Q: What does r2SCAN molecular dynamics give for one impact of a neutral 50 eV Ar atom on rearranged form of bare β-Si3N4(0001) (incident at 55° from the normal, on a line that passes 0.82 Å from N 0.5 Å below the top and 1.53 Å from Si 1.9 Å below the top, slab at 0 K, depths below the host's highest atom, negative above it) (remark: one trajectory, not a mean)?
A: The kinetic energy of the slab (at 0.8 fs) is 0.00 eV, the kinetic energy of the slab (at 5 fs) is 0.00 eV, the kinetic energy of the slab (at 9.2 fs) is 0.00 eV, the kinetic energy of the slab (at 13.4 fs) is 0.00 eV, the kinetic energy of the slab (at 17.6 fs) is 0.00 eV and the kinetic energy of the slab (at 21.7 fs) is 0.00 eV.

Task: estimate the r2SCAN molecular dynamics result for one impact of a neutral 25 eV Ar atom on Si(100)-(2×1), with one H on each dimer atom, after 6.8 exchanges per nm² of H for Cl (incident along the normal, on a line that passes 1.95 Å from Cl 1.9 Å above the top and 1.23 Å from Si 2.5 Å below the top, slab at 0 K, depths below the host's highest atom, negative above it) (remark: one trajectory, not a mean).
Answer: kinetic energy of the slab (at 39.2 fs) 3.65 eV, kinetic energy of the slab (at 45.9 fs) 4.08 eV, kinetic energy of the slab (at 66.5 fs) 5.99 eV, kinetic energy of the slab (at 118.3 fs) 7.81 eV, kinetic energy of the slab (at 328.3 fs) 5.23 eV and kinetic energy of the slab (at 487.3 fs) 5.64 eV

Q: What does r2SCAN molecular dynamics give for one impact of a neutral 25 eV Ar atom on hydroxylated m-HfO2 (-111) bearing 2.3 on-top OH/nm² and 2.3 bridge-bonded OH/nm² (perpendicular incidence, path 0.89 Å from one O lying 1.8 Å below the top and 1.97 Å from a second O lying 1.3 Å below the top, slab temperature 0 K, depths referenced to the highest host atom, positive downward) (remark: the total energy wasn't well conserved; one trajectory, not a mean)?
A: The kinetic energy of the slab (at 1.2 fs) is 0.00 eV, the kinetic energy of the slab (at 7.1 fs) is 0.00 eV, the kinetic energy of the slab (at 13 fs) is 0.00 eV, the kinetic energy of the slab (at 18.9 fs) is 0.04 eV, the kinetic energy of the slab (at 26.3 fs) is 1.68 eV and the kinetic energy of the slab (at 33.4 fs) is 7.33 eV.